PBEsol + transition-state theory with r²SCAN vibrations gives hafnium disilicide (Cmcm) (stoichiometric composition) (remark: the same calculation in r2SCAN missed its lab check on diffusion in compounds; a lower path may exist) an activation energy for net-transport (non-tracer) diffusion of Hf along the c axis at 300 °C of 4.09 eV, a lg D of Hf parallel to c at 100 °C, mass-transport diffusivity rather than tracer diffusivity, D in cm² s⁻¹ of -56.1, a lg D of Hf parallel to c at 300 °C, mass-transport diffusivity rather than tracer diffusivity, D in cm² s⁻¹ of -36.8 and a lg D of Hf parallel to c at 400 °C, mass-transport diffusivity rather than tracer diffusivity, D in cm² s⁻¹ of -31.5.
r²SCAN + transition-state theory with r²SCAN vibrations predicts that hafnium monosilicide (Pnma) (0.2 at.% Si-rich) (remark: this method missed its lab check on diffusion in compounds; a lower path may exist) has an Arrhenius activation energy of the b-axis net-transport diffusion coefficient (not the tracer one) of Hf at 300 °C of 3.13 eV, a base-10 logarithm of the net-transport diffusion coefficient of hafnium along [010], as distinct from its tracer value, in cm²/s at 100 °C of -47.8, a base-10 logarithm of the net-transport diffusion coefficient of hafnium along [010], as distinct from its tracer value, in cm²/s at 300 °C of -33.0, a base-10 logarithm of the net-transport diffusion coefficient of hafnium along [010], as distinct from its tracer value, in cm²/s at 400 °C of -28.9, a D0 of Hf for net transport (not tracer), ∥ b of 3e-06 cm²/s and an activation volume of the non-tracer, net-transport diffusivity of Hf in the [010] direction of 1.15 atomic volumes.
r²SCAN + transition-state theory with r²SCAN vibrations gives HfAl (Cmcm) (stoichiometric crystal) (remark: this method missed its lab check on diffusion in compounds; a lower path may exist) an activation energy for net-transport (non-tracer) diffusion of Hf along the c axis at 300 °C of 4.32 eV, a lg D of Hf parallel to c at 100 °C, mass-transport diffusivity rather than tracer diffusivity, D in cm² s⁻¹ of -59.4, a lg D of Hf parallel to c at 300 °C, mass-transport diffusivity rather than tracer diffusivity, D in cm² s⁻¹ of -39.1, a lg D of Hf parallel to c at 400 °C, mass-transport diffusivity rather than tracer diffusivity, D in cm² s⁻¹ of -33.5, a D0,c(Hf), net-transport diffusivity, not tracer of 0.07 cm²/s and an activation volume ΔV* of the net-transport diffusion coefficient of Hf along c (not the tracer coefficient) of 0.69 atomic volumes.
PBEsol + transition-state theory with r²SCAN vibrations gives dihafnium silicide (I4/mcm) (stoichiometric composition) (remark: the same calculation in r2SCAN missed its lab check on diffusion in compounds; a lower path may exist) an Ea of Hf net-transport diffusivity (not tracer) at 300 °C, ⊥ c of 5.83 eV, a common logarithm of the basal-plane net-transport diffusivity (not the tracer value) of hafnium in cm²/s at 100 °C of -79.0, a common logarithm of the basal-plane net-transport diffusivity (not the tracer value) of hafnium in cm²/s at 300 °C of -51.5 and a common logarithm of the basal-plane net-transport diffusivity (not the tracer value) of hafnium in cm²/s at 400 °C of -43.9.